First-principles data

## amorphous SiO2 film surface with an areal OH density of 4.1/nm², reaction O-H* + AlMe2(OiPr) → O-AlMe(OiPr)* + CH4 (AlMe2(OiPr) = isopropoxodimethylaluminium) at a full inhibitor layer of (dimethylamino)trimethylsilane (bound by SiMe3(NMe2) + H* → SiC3H9* + C2H7N; 2.8 per nm²), surface cell area 1.45 nm², p = 10 Pa
transition-state theory on HSE06-D3(BJ)//r2SCAN+rVV10 results
remark: not checked against measurements; one patch of a glass that a learned potential made; the slab has a lower form; with estimated vibrations
base-10 logarithm of the per-site net rate in s⁻¹ at 150 °C, assuming no competing reactions: -8.5
base-10 logarithm of the per-site net rate in s⁻¹ at 250 °C, assuming no competing reactions: -7.7
base-10 logarithm of the per-site net rate in s⁻¹ at 350 °C, assuming no competing reactions: -7.1

## clean W(110) surface, reaction Hf(NEtMe)4 → C12H31HfN4* + H* (by C-H scission; Hf(NEtMe)4 = tetrakis(ethylmethylamido)hafnium) at a full inhibitor layer of 3-hexyne (bound by hexyne → C6H9* + ½ H2; 3.4 per nm²), less one molecule per cell,, surface cell area 1.48 nm², p = 10 Pa
transition-state theory on rev-vdW-DF2//r2SCAN+rVV10 results
remark: not checked against measurements; assumes that the H is carried off; with estimated vibrations
base-10 logarithm of the per-site net rate in s⁻¹ at 150 °C, assuming no competing reactions: -5.3
base-10 logarithm of the per-site net rate in s⁻¹ at 250 °C, assuming no competing reactions: -5.7
base-10 logarithm of the per-site net rate in s⁻¹ at 350 °C, assuming no competing reactions: -5.9

## bare TiN(100), reaction [C4H12NSi]* + Mo(NMe2)4 → NMe2* + [C4H12NSi]Mo(NMe2)3* (Mo(NMe2)4 = tetrakis(dimethylamido)molybdenum) at a full inhibitor layer of bis(dimethylamino)dimethylsilane (bound by SiMe2(NMe2)2 → SiC4H12N* + C2H6N*; 1.1 per nm²), 1.78 nm² cell, gas at 10 Pa
transition-state theory on r2SCAN+rVV10 results
remark: not checked against measurements; a higher saddle may lie on the way; from a constrained structure, not a true saddle; its electronic state is in doubt; with estimated vibrations
base-10 logarithm of the per-site net rate in s⁻¹ at 150 °C, assuming no competing reactions: -46.9
base-10 logarithm of the per-site net rate in s⁻¹ at 250 °C, assuming no competing reactions: -39.3
base-10 logarithm of the per-site net rate in s⁻¹ at 350 °C, assuming no competing reactions: -34.0

## amorphous TiO2 film surface with an areal OH density of 4.1/nm², reaction O-H* + TiCl4 → O-TiCl3* + HCl at a full inhibitor layer of acetic acid (bound by AcOH + OH* → C2H3O2* + H2O; 4.1 per nm²), less one molecule per cell,, surface cell area 1.46 nm², p = 10 Pa
transition-state theory on rev-vdW-DF2//r2SCAN+rVV10 results
remark: not checked against measurements; one patch of a glass that a learned potential made; with estimated vibrations
base-10 logarithm of the per-site net rate in s⁻¹ at 150 °C, assuming no competing reactions: 3.8
base-10 logarithm of the per-site net rate in s⁻¹ at 250 °C, assuming no competing reactions: 3.1
base-10 logarithm of the per-site net rate in s⁻¹ at 350 °C, assuming no competing reactions: 2.5

## a-Si3N4 with 4.3 NH2/nm² and 4.3 NH/nm², reaction N-H* + Ru(EtCp)2 → N-Ru(EtCp)* + EtCpH (Ru(EtCp)2 = bis(ethylcyclopentadienyl)ruthenium) at a full inhibitor layer of HCOOH (bound by HCOOH + NH2* → CHO2* + NH3; 4.3 per nm²), less one molecule per cell,, surface cell area 1.16 nm², p = 10 Pa
transition-state theory on r2SCAN+rVV10 results
remark: not checked against measurements; an unconfirmed saddle; crowded by its periodic images; its edge-sharing tetrahedra may be unusually reactive; one patch of a glass that a learned potential made; the separated products may be too high; the slab has a lower form; with estimated vibrations
base-10 logarithm of the per-site net rate in s⁻¹ at 150 °C, assuming no competing reactions: -24.1
base-10 logarithm of the per-site net rate in s⁻¹ at 250 °C, assuming no competing reactions: -19.6
base-10 logarithm of the per-site net rate in s⁻¹ at 350 °C, assuming no competing reactions: -16.7

## clean Co(0001) surface, reaction HfCl4 → HfCl3* + Cl* at a full inhibitor layer of acetylacetone (enol) (bound by Hacac → C5H7O2* + ½ H2; 2.7 per nm²), less one molecule per cell,, surface cell area 1.47 nm², p = 10 Pa
transition-state theory on rev-vdW-DF2//r2SCAN+rVV10 results
remark: not checked against measurements; from a constrained structure, not a true saddle; the product can fall back, so it assumes a further step that takes 1 s; with estimated vibrations
base-10 logarithm of the per-site net rate in s⁻¹ at 150 °C, assuming no competing reactions: -4.3
base-10 logarithm of the per-site net rate in s⁻¹ at 250 °C, assuming no competing reactions: -3.2
base-10 logarithm of the per-site net rate in s⁻¹ at 350 °C, assuming no competing reactions: -2.5

## clean Ru(0001) surface, reaction Ru(acac)2(CO)2 → Ru(acac)2(CO)* + CO* (Ru(acac)2(CO)2 = bis(acetylacetonato)dicarbonylruthenium) at a full inhibitor layer of (dimethylamino)trimethylsilane (bound by SiMe3(NMe2) → SiC5H14N* + ½ H2; 1.9 per nm²), less one molecule per cell,, surface cell area 1.57 nm², p = 10 Pa
transition-state theory on optB88-vdW//r2SCAN+rVV10 results
remark: not checked against measurements; from a constrained structure, not a true saddle; the inhibitors move aside, over an unknown barrier; with estimated vibrations
base-10 logarithm of the per-site net rate in s⁻¹ at 150 °C, assuming no competing reactions: 4.1
base-10 logarithm of the per-site net rate in s⁻¹ at 250 °C, assuming no competing reactions: 4.1
base-10 logarithm of the per-site net rate in s⁻¹ at 350 °C, assuming no competing reactions: 4.0

## amorphous HfO2 with 6.7 OH per nm², reaction Hf(NEtMe)4 → HfC12H32N4(H)* (in which the surface's O-H bond parts, with what it took from the surface in brackets; Hf(NEtMe)4 = tetrakis(ethylmethylamido)hafnium) at a full inhibitor layer of butylphosphonic acid (bound by BuPO3H2 + OH* → PC4H10O3* + H2O; 3.3 per nm²), less one molecule per cell,, 1.19 nm² cell, gas at 10 Pa
transition-state theory on HSE06-D3(BJ)//r2SCAN+rVV10 results
remark: not checked against measurements; from a constrained structure, not a true saddle; one patch of a glass that a learned potential made; the product can fall back, so it assumes a further step that takes 1 s; with estimated vibrations
base-10 logarithm of the per-site net rate in s⁻¹ at 150 °C, assuming no competing reactions: 1.5
base-10 logarithm of the per-site net rate in s⁻¹ at 250 °C, assuming no competing reactions: -2.1
base-10 logarithm of the per-site net rate in s⁻¹ at 350 °C, assuming no competing reactions: -5.1

## amorphous Al2O3 film surface with an areal OH density of 7.2/nm², reaction O-H* + Ru(EtCp)2 → O-Ru(EtCp)* + EtCpH (Ru(EtCp)2 = bis(ethylcyclopentadienyl)ruthenium) at a full inhibitor layer of acetylacetone (enol) (bound by Hacac + OH* → C5H7O2* + H2O; 3.6 per nm²), less one molecule per cell,, surface cell area 1.11 nm², p = 10 Pa
transition-state theory on r2SCAN+rVV10 results
remark: not checked against measurements; an unconfirmed saddle; one patch of a glass that a learned potential made; the separated products may be too high; the slab has a lower form; with estimated vibrations
base-10 logarithm of the per-site net rate in s⁻¹ at 150 °C, assuming no competing reactions: -28.4
base-10 logarithm of the per-site net rate in s⁻¹ at 250 °C, assuming no competing reactions: -23.3
base-10 logarithm of the per-site net rate in s⁻¹ at 350 °C, assuming no competing reactions: -20.0

## amorphous MoO3 with 4.1 OH per nm² (a model of molybdenum's native oxide), reaction C3H9Si* + H2O → C3H10OSi + H* at a full inhibitor layer of (dimethylamino)trimethylsilane (bound by SiMe3(NMe2) + H* → SiC3H9* + C2H7N; 2.7 per nm²), 1.46 nm² cell, gas at 10 Pa
transition-state theory on r2SCAN+rVV10 results
remark: this method missed its lab check on layers' densities and losses; an approximate top, which may be no true saddle; one patch of a glass that a learned potential made; the loss may only thin the layer; with estimated vibrations
base-10 logarithm of the per-site net rate in s⁻¹ at 150 °C, assuming no competing reactions: -9.9
base-10 logarithm of the per-site net rate in s⁻¹ at 250 °C, assuming no competing reactions: -7.8
base-10 logarithm of the per-site net rate in s⁻¹ at 350 °C, assuming no competing reactions: -6.5
base-10 logarithm of the per-site net rate in s⁻¹ at 450 °C, assuming no competing reactions: -5.4

## hydroxylated m-ZrO2(-111), bridging OH coverage 4.5 nm⁻², reaction O-H* + Ru(EtCp)2 → O-Ru(EtCp)* + EtCpH (Ru(EtCp)2 = bis(ethylcyclopentadienyl)ruthenium) at a full inhibitor layer of trimethoxy(propyl)silane (bound by Si(nPr)(OMe)3 + H* → SiC5H13O2* + CH4O; 2.3 per nm²), less one molecule per cell,, surface cell area 1.33 nm², p = 10 Pa
transition-state theory on optB88-vdW//r2SCAN+rVV10 results
remark: not checked against measurements; with estimated vibrations
base-10 logarithm of the per-site net rate in s⁻¹ at 150 °C, assuming no competing reactions: -21.8
base-10 logarithm of the per-site net rate in s⁻¹ at 250 °C, assuming no competing reactions: -16.6
base-10 logarithm of the per-site net rate in s⁻¹ at 350 °C, assuming no competing reactions: -14.2

## bare Mo(110), reaction MoO2Cl2 → MoOCl* + O* + Cl* (in which further bonds part too), 1.12 nm² cell, gas at 10 Pa
transition-state theory on r2SCAN+rVV10 results
remark: this method missed its lab check on sticking probabilities; a higher saddle may lie on the way; a lower path may exist; a structure isn't fully relaxed; other bonds change too; the adsorbed molecule has a nearly broken bond; with estimated vibrations
base-10 logarithm of the per-site net rate in s⁻¹ at 150 °C, assuming no competing reactions: 4.3
base-10 logarithm of the per-site net rate in s⁻¹ at 250 °C, assuming no competing reactions: 4.2
base-10 logarithm of the per-site net rate in s⁻¹ at 350 °C, assuming no competing reactions: 4.2
base-10 logarithm of the per-site net rate in s⁻¹ at 450 °C, assuming no competing reactions: 4.1

## amorphous Ta2O5 film surface with an areal OH density of 4.7/nm², reaction C2H3O2* + H2O → AcOH + OH* at a full inhibitor layer of acetic acid (bound by AcOH + OH* → C2H3O2* + H2O; 3.9 per nm²), surface cell area 1.27 nm², p = 10 Pa
transition-state theory on HSE06-D3(BJ)//r2SCAN+rVV10 results
remark: r2SCAN+rVV10 missed its lab check on layers' densities and losses; includes a rearrangement of the surface; one patch of a glass that a learned potential made; the loss may only thin the layer; the reference surface relaxed to a lower form; the slab has a lower form
base-10 logarithm of the per-site net rate in s⁻¹ at 150 °C, assuming no competing reactions: -1.1
base-10 logarithm of the per-site net rate in s⁻¹ at 250 °C, assuming no competing reactions: 0.1
base-10 logarithm of the per-site net rate in s⁻¹ at 350 °C, assuming no competing reactions: 0.9
base-10 logarithm of the per-site net rate in s⁻¹ at 450 °C, assuming no competing reactions: 1.4

## clean Cu(111) surface, reaction Ta(NMe2)5 → C10H29N5Ta* + H* (by C-H scission; Ta(NMe2)5 = pentakis(dimethylamido)tantalum) at a full inhibitor layer of acetylacetone (enol) (bound by Hacac → C5H7O2* + ½ H2; 2.7 per nm²), surface cell area 1.48 nm², p = 10 Pa
transition-state theory on optB88-vdW//r2SCAN+rVV10 results
remark: not checked against measurements; a product has no bond to the surface, and might desorb; an unconfirmed saddle; assumes that the H is carried off; the inhibitors move aside, over an unknown barrier; with estimated vibrations
base-10 logarithm of the per-site net rate in s⁻¹ at 150 °C, assuming no competing reactions: -7.0
base-10 logarithm of the per-site net rate in s⁻¹ at 250 °C, assuming no competing reactions: -6.0
base-10 logarithm of the per-site net rate in s⁻¹ at 350 °C, assuming no competing reactions: -5.3

## Cu2O(100) with 5.6 bridging OH per 100 Å² (model for the native oxide on copper), reaction O-H* + MoCl5 → O-MoCl4* + HCl at a full inhibitor layer of (dimethylamino)trimethylsilane (bound by SiMe3(NMe2) + H* → SiC3H9* + C2H7N; 2.8 per nm²), surface cell area 1.43 nm², p = 10 Pa
transition-state theory on rev-vdW-DF2//r2SCAN+rVV10 results
remark: not checked against measurements; an unconfirmed saddle; its electronic state is in doubt; the adsorbed precursor is ionized, so this holds only at about one per cell; with estimated vibrations
base-10 logarithm of the per-site net rate in s⁻¹ at 250 °C, assuming no competing reactions: -15.2
base-10 logarithm of the per-site net rate in s⁻¹ at 400 °C, assuming no competing reactions: -11.8
base-10 logarithm of the per-site net rate in s⁻¹ at 550 °C, assuming no competing reactions: -9.6

## silicon (100) surface, 2×1 dimer reconstruction, with one hydrogen atom on each dimer atom, reaction Si-H* + SiH3Cl → Si-Cl* + SiH4, surface cell area 1.18 nm², p = 10 Pa
transition-state theory on ωB97M-V//r2SCAN+rVV10 results
remark: r2SCAN+rVV10 missed its lab check on sticking probabilities
base-10 logarithm of the per-site net rate in s⁻¹ at 150 °C, assuming no competing reactions: -17.1
base-10 logarithm of the per-site net rate in s⁻¹ at 250 °C, assuming no competing reactions: -13.5
base-10 logarithm of the per-site net rate in s⁻¹ at 350 °C, assuming no competing reactions: -11.0
base-10 logarithm of the per-site net rate in s⁻¹ at 450 °C, assuming no competing reactions: -9.2